{"compound": "orthorhombic EuSn", "space_group": "Cmcm", "method": "r2SCAN meta-GGA", "smallest tin–tin separation d_min [Å]": 2.94, "shortest Eu–Sn bond length [Å]": 3.35}
{"compound": "Zn3O(SO4)2", "space_group": "Cmcm", "method": "r2SCAN meta-GGA", "shortest S–O bond length [Å]": 1.47, "shortest Zn–O bond length [Å]": 1.90}
{"compound": "monoclinic KAgHfTe2Se", "space_group": "P21/m", "method": "r2SCAN+rVV10", "shortest Hf–Se bond length [Å]": 2.72, "shortest Ag–Te bond length [Å]": 2.75, "shortest K–Se bond length [Å]": 3.35}
{"compound": "ZrAl3-type MnPd3", "method": "r2SCAN meta-GGA", "shortest Mn–Pd bond length [Å]": 2.75, "smallest palladium–palladium separation d_min [Å]": 2.76}
{"compound": "Ba3Pd20O40", "space_group": "Cm", "method": "r2SCAN meta-GGA", "shortest Pd–O bond length [Å]": 1.97, "shortest Ba–O bond length [Å]": 2.72}
{"compound": "dolomite-type MgSn(BO3)2", "method": "r2SCAN meta-GGA", "shortest B–O bond length [Å]": 1.38, "shortest Sn–O bond length [Å]": 2.07, "shortest Mg–O bond length [Å]": 2.11}
{"compound": "β-gallium selenide", "space_group": "P63/mmc", "method": "r2SCAN+rVV10", "smallest gallium–gallium separation d_min [Å]": 2.43, "shortest Ga–Se bond length [Å]": 2.46}
{"compound": "rhombohedral Nb2CBi2", "space_group": "R-3m", "method": "r2SCAN+rVV10", "shortest Nb–C bond length [Å]": 2.21, "shortest Nb–Bi bond length [Å]": 3.08}
{"compound": "tetragonal Hf4ZrN5", "space_group": "I4/m", "method": "r2SCAN meta-GGA", "shortest Hf–N bond length [Å]": 2.24, "shortest Zr–N bond length [Å]": 2.27}
{"compound": "Ca2MnGaO5", "space_group": "Ima2", "method": "r2SCAN meta-GGA", "shortest Ga–O bond length [Å]": 1.82, "shortest Mn–O bond length [Å]": 1.92, "shortest Ca–O bond length [Å]": 2.30}
{"compound": "NbS3-I", "space_group": "P-1", "method": "r2SCAN+rVV10", "smallest sulfur–sulfur separation d_min [Å]": 2.01, "shortest Nb–S bond length [Å]": 2.45}
{"compound": "ortho-II YBCO6.5", "method": "r2SCAN meta-GGA", "shortest Cu–O bond length [Å]": 1.77, "shortest Y–O bond length [Å]": 2.38, "shortest Ba–O bond length [Å]": 2.71}
{"compound": "AgZnBi", "space_group": "C2/m", "method": "r2SCAN+rVV10", "smallest zinc–zinc separation d_min [Å]": 2.66, "shortest Ag–Zn bond length [Å]": 2.69, "shortest Zn–Bi bond length [Å]": 2.88}
{"compound": "monoclinic Bi2In4S9", "space_group": "P21/m", "method": "r2SCAN+rVV10", "shortest In–S bond length [Å]": 2.45, "shortest Bi–S bond length [Å]": 2.59}
{"compound": "tetragonal Ba2Sc2P2O", "space_group": "I4/mmm", "method": "r2SCAN+rVV10", "shortest Sc–O bond length [Å]": 2.11, "shortest Sc–P bond length [Å]": 2.77, "shortest Ba–O bond length [Å]": 3.20}
{"compound": "TiTaC2", "space_group": "R-3m", "method": "r2SCAN meta-GGA", "shortest Ti–C bond length [Å]": 2.19, "shortest Ta–C bond length [Å]": 2.21}
{"compound": "monoclinic PtV2S6", "space_group": "C2/m", "method": "r2SCAN+rVV10", "shortest V–S bond length [Å]": 2.30, "shortest Pt–S bond length [Å]": 2.37}
{"compound": "Ti3Te", "space_group": "I-4", "method": "r2SCAN meta-GGA", "smallest titanium–titanium separation d_min [Å]": 2.71, "shortest Ti–Te bond length [Å]": 2.72}
{"compound": "Sr2Ti2O5", "space_group": "P4/mmm", "method": "r2SCAN+U", "shortest Ti–O bond length [Å]": 1.95, "shortest Sr–O bond length [Å]": 2.64}
{"compound": "Y3VO6", "space_group": "R-3", "method": "r2SCAN+U", "shortest V–O bond length [Å]": 2.03, "shortest Y–O bond length [Å]": 2.22}
{"compound": "ScPu2Br6", "space_group": "C2/m", "method": "r2SCAN+rVV10", "shortest Sc–Br bond length [Å]": 2.72, "shortest Pu–Br bond length [Å]": 2.96}
{"compound": "YRh3B2", "space_group": "P6/mmm", "method": "r2SCAN meta-GGA", "shortest Rh–B bond length [Å]": 2.20, "shortest Y–B bond length [Å]": 3.11}
{"compound": "tetragonal LuMn4P2", "space_group": "P42/mnm", "method": "r2SCAN meta-GGA", "shortest Mn–P bond length [Å]": 2.36, "shortest Lu–P bond length [Å]": 2.84}
{"compound": "tetragonal Zr2SiAsSe2", "space_group": "P-4m2", "method": "r2SCAN+rVV10", "shortest Si–As bond length [Å]": 2.62, "shortest Zr–Si bond length [Å]": 2.80, "shortest Zr–Se bond length [Å]": 2.81}
{"compound": "tetragonal BaSrZn", "space_group": "P4/nmm", "method": "r2SCAN+rVV10", "shortest Sr–Zn bond length [Å]": 3.35, "shortest Ba–Zn bond length [Å]": 3.46}
{"compound": "tetragonal Ba2RuRhGe2", "space_group": "P-4m2", "method": "r2SCAN+rVV10", "shortest Rh–Ge bond length [Å]": 2.47, "shortest Ru–Ge bond length [Å]": 2.47, "shortest Ba–Ge bond length [Å]": 3.34}
{"compound": "rhombohedral CaSn2As2", "space_group": "R-3m", "method": "r2SCAN+rVV10", "shortest Sn–As bond length [Å]": 2.77, "shortest Ca–As bond length [Å]": 3.01}
{"compound": "triclinic C8H8Cu3I3N6S", "space_group": "P-1", "method": "r2SCAN+rVV10", "shortest N–H bond length [Å]": 1.01, "shortest C–H bond length [Å]": 1.08, "shortest C–N bond length [Å]": 1.16, "shortest C–S bond length [Å]": 1.67, "shortest Cu–N bond length [Å]": 2.02, "shortest Cu–I bond length [Å]": 2.56}
{"compound": "rhombohedral Pm3SmO6", "space_group": "R-3", "method": "r2SCAN meta-GGA", "shortest Pm–O bond length [Å]": 2.30, "shortest Sm–O bond length [Å]": 2.31}
{"compound": "monoclinic Co3Bi2S2", "space_group": "C2/m", "method": "r2SCAN+rVV10", "shortest Co–S bond length [Å]": 2.14, "shortest Co–Bi bond length [Å]": 2.69}
{"compound": "strontium vanadate fluorapatite (Sr5V3O12F)", "method": "r2SCAN meta-GGA", "shortest V–O bond length [Å]": 1.70, "shortest Sr–F bond length [Å]": 2.45, "shortest Sr–O bond length [Å]": 2.51}
{"compound": "hexagonal ScRuGe", "space_group": "P-62m", "method": "r2SCAN meta-GGA", "shortest Ru–Ge bond length [Å]": 2.46, "shortest Sc–Ge bond length [Å]": 2.74}